Calculated properties

We ran r²SCAN on Sc3AuC2 (space group P63/mmc, no. 194) and found that its Bader partial charge averaged over Sc sites is 1.71 e, its Bader partial charge averaged over Au sites is -0.87 e and its Bader partial charge averaged over C sites is -2.13 e.